Computed values

gaseous WH2F4 by ωB97X-D3(BJ) => dipole moment 0.91 D
h-BN in P63/mmc, C on B's site, net spin 0 μB at charge +1 and 1 μB at charge 0 by HISS (remark: such values missed their lab check) => emission width at 0 K (electron capture at charge +1) 0.50 eV, emission width at 0 K (hole capture at charge 0) 0.74 eV